Calculated properties

When TiCdGa2 (space group P4/mmm, tetragonal) is calculated with DFT (PBEsol), the minimum optical phonon frequency ω_min at the Γ point (imaginary modes negative) is 116.7 1/cm.

When TiCu2Al (space group Fm-3m) is calculated with optB88-vdW, the minimum optical phonon frequency ω_min at the Γ point (imaginary modes negative) is 138.9 1/cm.

We ran r2SCAN meta-GGA on Ti2Ir2BiSb (space group P-4m2, tetragonal) (on the lattice of Hf2Ir2BiSb) and found that its minimum optical phonon frequency ω_min at the Γ point (imaginary modes negative) is 64.94 1/cm.

When CoZnSn2O6 (space group R3, rhombohedral) is calculated with DFT (PBEsol), the minimum optical phonon frequency ω_min at the Γ point (imaginary modes negative) is 118.5 1/cm.

We ran r2SCAN meta-GGA on WPd2 (space group Immm, orthorhombic) (+1% biaxial strain in the (001) plane) and found that its minimum optical phonon frequency ω_min at the Γ point (imaginary modes negative) is 110.0 1/cm.

We ran PET-OMAD-S+D3(BJ) (machine-learned potential) on K4ZnSb2 (space group R-3m, rhombohedral) (-2% biaxial strain in the (10-10) plane) and found that its minimum optical phonon frequency ω_min at the Γ point (imaginary modes negative) is 14.53 1/cm.

When Ta6CN2 (space group P312, trigonal) is calculated with DFT (PBEsol), the minimum optical phonon frequency ω_min at the Γ point (imaginary modes negative) is 124.2 1/cm, the phonon contribution to the basal-plane electrical resistivity at room temperature is 26.22 μΩ·cm, the phonon-limited electrical resistivity ρc at room temperature is 15.84 μΩ·cm, the dimensionless electron–phonon coupling λel-ph is 0.300 and the electronic mean free path at room temperature is 8.232 nm.

When Y3Au2Ga (space group P4/mmm) (+0.75% uniaxial strain along [100]) is calculated with HSE06 hybrid DFT, the minimum optical phonon frequency ω_min at the Γ point (imaginary modes negative) is 47.35 1/cm.

We ran r2SCAN meta-GGA on ZnTe (space group P6422, hexagonal) (+2.25% uniaxial strain along [0001]) and found that its minimum optical phonon frequency ω_min at the Γ point (imaginary modes negative) is 51.59 1/cm.

We ran HISS on SbAlO2S (space group P4mm, tetragonal) and found that its minimum optical phonon frequency ω_min at the Γ point (imaginary modes negative) is -100.6 1/cm.

When Ba3SrNb2O9 (space group P-3m1, trigonal) is calculated with r2SCAN meta-GGA, the minimum optical phonon frequency ω_min at the Γ point (imaginary modes negative) is -88.69 1/cm.

When MgScTiCSn (space group Pmmm, orthorhombic) (+1.5% uniaxial strain along [010]) is calculated with HSE03, the minimum optical phonon frequency ω_min at the Γ point (imaginary modes negative) is 122.8 1/cm.

When Cd8S6SeTe (space group R3m) (+2% uniaxial strain along [0001]) is calculated with DFT (PBEsol), the minimum optical phonon frequency ω_min at the Γ point (imaginary modes negative) is 17.30 1/cm.

When CaAl2S4 (space group I422) is calculated with HSE06 hybrid DFT, the minimum optical phonon frequency ω_min at the Γ point (imaginary modes negative) is 66.23 1/cm.

When Ca2P2O7 (space group C2/m, monoclinic) is calculated with DFT (PBEsol), the minimum optical phonon frequency ω_min at the Γ point (imaginary modes negative) is 88.06 1/cm, the average high-frequency dielectric constant is 2.813 and the mean long-wavelength refractive index is 1.677. In experiments on Ca2P2O7 (phase not stated), the refractive index is 1.585 (at 589 nm).

When CuHg2GaSe4 (space group I-4, tetragonal) (+1.5% shear strain between [110] and [001]) is calculated with GAM, the minimum optical phonon frequency ω_min at the Γ point (imaginary modes negative) is 31.63 1/cm.

When HgBiOTe (space group Cmme) (at 1.5 GPa) is calculated with MACE-MPA-0 (machine-learned potential), the minimum optical phonon frequency ω_min at the Γ point (imaginary modes negative) is -27.48 1/cm.

When Al3As2Sb (space group P31m, trigonal) is calculated with r2SCAN meta-GGA, the minimum optical phonon frequency ω_min at the Γ point (imaginary modes negative) is 66.17 1/cm, the directionally averaged lattice thermal conductivity κL at room temperature is 37.17 W/mK, the phonon thermal conductivity perpendicular to the c-axis at room temperature is 38.21 W/mK, the lattice thermal conductivity in the c direction at room temperature is 35.08 W/mK and the directionally averaged lattice thermal conductivity at room temperature without isotope scattering is 37.83 W/mK.

We ran r2SCAN meta-GGA on Ca2BiSbO6 (space group R-3, rhombohedral) (at 2 GPa) and found that its minimum optical phonon frequency ω_min at the Γ point (imaginary modes negative) is 126.0 1/cm, its average high-frequency dielectric constant is 4.491, its mean long-wavelength refractive index is 2.119 and its birefringence (ne − no) is -0.104.

We ran HSE06 hybrid DFT on MgAl2TiO6 (space group R3) (-2.4% uniaxial strain along [0001]) and found that its minimum optical phonon frequency ω_min at the Γ point (imaginary modes negative) is 258.9 1/cm.

When TaAs (space group P-62m, hexagonal) is calculated with HSE06 hybrid DFT, the minimum optical phonon frequency ω_min at the Γ point (imaginary modes negative) is 27.84 1/cm.

We ran r2SCAN meta-GGA on Be4Mg3Se2Te5 (space group R3m) and found that its minimum optical phonon frequency ω_min at the Γ point (imaginary modes negative) is 23.19 1/cm.

We ran DFT (PBEsol) on beta-SrCN2 (at 4 GPa) and found that its minimum optical phonon frequency ω_min at the Γ point (imaginary modes negative) is 232.6 1/cm.

We ran DFT (PBEsol) on Na2TeCl4I2 (space group I4/m, tetragonal) and found that its minimum optical phonon frequency ω_min at the Γ point (imaginary modes negative) is -31.68 1/cm.

We ran SevenNet-0 (machine-learned potential) on Pb2AlTaO6 (space group Fm-3m, cubic) (at 1.5 GPa) and found that its minimum optical phonon frequency ω_min at the Γ point (imaginary modes negative) is -30.32 1/cm.

We ran r2SCAN meta-GGA on MgCd2ZnTe4 (space group R3m) and found that its minimum optical phonon frequency ω_min at the Γ point (imaginary modes negative) is 24.63 1/cm.

We ran DFT (PBEsol) on SiSe2 (space group Pa-3) and found that its minimum optical phonon frequency ω_min at the Γ point (imaginary modes negative) is 33.46 1/cm.

We ran HSE06 hybrid DFT on TiRu5 (space group Cmmm, orthorhombic) and found that its minimum optical phonon frequency ω_min at the Γ point (imaginary modes negative) is 92.73 1/cm.

When PdSnTe4 (space group C2/m, monoclinic) is calculated with vdW-DF2, the minimum optical phonon frequency ω_min at the Γ point (imaginary modes negative) is 47.31 1/cm.

When Hf2SnSb3 (space group P-4m2) is calculated with PET-OMAD-S (machine-learned potential), the minimum optical phonon frequency ω_min at the Γ point (imaginary modes negative) is 67.74 1/cm.

When YTi2N3 (space group I4/mmm, tetragonal) (on the lattice of YZr2N3) is calculated with PET-MAD-S 1.6 (machine-learned potential), the minimum optical phonon frequency ω_min at the Γ point (imaginary modes negative) is -177.9 1/cm.

When NiCu2 (space group I4/mmm, tetragonal) is calculated with r2SCAN meta-GGA, the minimum optical phonon frequency ω_min at the Γ point (imaginary modes negative) is 163.9 1/cm.